Simulation summary

According to PBE0-D3(BJ)/SMD//B3LYP-D4, the process H2O + SiF3(SiH2OH) → SiHF3 + SiH2(OH)2 in the aqueous phase (1 M undissociated species in pure water, implicit solvent only) (remark: checked against only a few measurements) has a ΔG of reaction (25 °C) of -110.0 kJ mol⁻¹.
At the ωB97M-V/SMD//B3LYP-D4 level, the reaction HF + B(NH2)2(NHB(OH)(NH2)) → B(NH2)3 + BF(OH)(NH2) in aqueous solution (1 M undissociated species in pure water, implicit solvent only) (remark: ωB97M-V favors borates' fluorination far too much, to judge by measurements; the continuum hydrates HF too weakly) shows a ΔG of reaction (25 °C) of -59.9 kJ mol⁻¹ and an electronic energy difference ΔEel (products minus reactants) of -44.8 kJ mol⁻¹.
According to ωB97M-V/C-PCM//B3LYP-D4, the process H3PO4 + SiH3(OSiH3) → P(O)(OH)2(OSiH3) + SiH3(OH) in the aqueous phase (1 M undissociated species in pure water, implicit solvent only) (remark: checked against only a few measurements) has a ΔG of reaction (25 °C) of 10.6 kJ mol⁻¹.
According to PBE0-D3(BJ)/SMD//B3LYP-D4, the process H2O2 + GeH(OH)(GeH3)2 → H2O + Ge(OH)2(GeH3)2 in the aqueous phase (1 M undissociated species in pure water, implicit solvent only) (remark: checked against only a few measurements) has a ΔG of reaction (25 °C) of -369.9 kJ mol⁻¹.
According to PBE0-D3(BJ)/SMD//B3LYP-D4, the reaction HF + Ti(OH)3(OSi(OH)3) → SiF(OH)3 + Ti(OH)4 in aqueous solution (1 M undissociated species in pure water, implicit solvent only) (remark: checked against only a few measurements; the continuum hydrates HF too weakly) has a ΔG of reaction (25 °C) of -27.8 kJ mol⁻¹.
According to DLPNO-CCSD(T)/CBS//B3LYP-D4 plus ωB97M-V/SMD solvation, the aqueous reaction H2O + Hf(OH)3(OHf(OH)3) → Hf(OH)4 + Hf(OH)4 (undissociated molecules at 1 mol/L in pure water, no explicit solvent) (remark: checked against only a few measurements) has a ΔG of reaction (25 °C) of 12.6 kJ mol⁻¹.
At the PBE0-D3(BJ)/SMD//B3LYP-D4 level, H2SO4 + Si(OH)3(NHSiH3) → SiH3(NH2) + Si(OH)3(OS(O)2(OH)) in aqueous solution (1 M undissociated species in pure water, implicit solvent only) (remark: checked against only a few measurements) shows a ΔG of reaction (25 °C) of -20.9 kJ mol⁻¹.
At the PBE0-D3(BJ)/SMD//B3LYP-D4 level, the process NH2OH + GeH2(GeH3)2 → GeH(GeH3)2(ONH2) + H2 in the aqueous phase (1 M undissociated species in pure water, implicit solvent only) (remark: checked against only a few measurements) shows a ΔG of reaction (25 °C) of 16.1 kJ mol⁻¹.
According to LC-ωPBE-D3(BJ)/SMD//B3LYP-D4, the process CH3C(O)OOH + SiH(SiH3)2(SiH2OH) → CH3COOH + SiH(SiH3)2(OSiH2OH) in the aqueous phase (1 M undissociated species in pure water, implicit solvent only) (remark: checked against only a few measurements) has a ΔG of reaction (25 °C) of -504.2 kJ mol⁻¹.
At the LC-ωPBE-D3(BJ)/SMD//B3LYP-D4 level, the aqueous reaction between HF and the [BF(OH)3]⁻ anion yielding H2O and [BF2(OH)2]⁻ (1 M undissociated species in pure water, implicit solvent only) (remark: ωB97M-V favors borates' fluorination far too much, to judge by measurements; the continuum hydrates HF too weakly) shows a ΔG of reaction (25 °C) of -54.5 kJ mol⁻¹.
According to DLPNO-CCSD(T)/CBS//B3LYP-D4 plus ωB97M-V/SMD solvation, the process HF + SiH3(GeH3) → GeH3F + SiH4 in the aqueous phase (1 M undissociated species in pure water, implicit solvent only) (remark: checked against only a few measurements; the continuum hydrates HF too weakly) has a ΔG of reaction (25 °C) of -32.4 kJ mol⁻¹.
According to ωB97M-V/C-PCM//B3LYP-D4, the aqueous reaction HOOCCOOH + Zn(OH)(OIn(OH)2(H2O))(H2O)2 → In(OH)2(OC(O)(C(O)(OH)))(H2O) + Zn(OH)2(H2O)2 (1 M undissociated species in pure water, implicit solvent only) (remark: checked against only a few measurements) has a ΔG of reaction (25 °C) of 39.6 kJ mol⁻¹.
At the LC-ωPBE-D3(BJ)/SMD//B3LYP-D4 level, the aqueous reaction HF + Ti(OH)3(OTiF3) → TiF4 + Ti(OH)4 (undissociated molecules at 1 mol/L in pure water, no explicit solvent) (remark: checked against only a few measurements; the continuum hydrates HF too weakly) shows a ΔG of reaction (25 °C) of -13.9 kJ mol⁻¹.
According to DLPNO-CCSD(T)/CBS//B3LYP-D4 plus ωB97M-V/SMD solvation, the aqueous reaction B(OH)2(NHBH2) + H2O → BH2(NH2) + B(OH)3 (undissociated molecules at 1 mol/L in pure water, no explicit solvent) (remark: checked against only a few measurements) has a ΔG of reaction (25 °C) of -44.0 kJ mol⁻¹.
At the ωB97M-V/C-PCM//B3LYP-D4 level, the process HF + Te(GeH3)(GeH2OH) → TeH(GeH3) + GeH2F(OH) in the aqueous phase (1 M undissociated species in pure water, implicit solvent only) (remark: checked against only a few measurements) shows a ΔG of reaction (25 °C) of -11.1 kJ mol⁻¹.
At the DLPNO-CCSD(T)/CBS//B3LYP-D4 plus ωB97M-V/SMD solvation level, the process Si(CH3)(OSiH3)3 + H2O → CH4 + Si(OH)(OSiH3)3 in the aqueous phase (1 M undissociated species in pure water, implicit solvent only) (remark: checked against only a few measurements) shows a ΔG of reaction (25 °C) of -96.8 kJ mol⁻¹.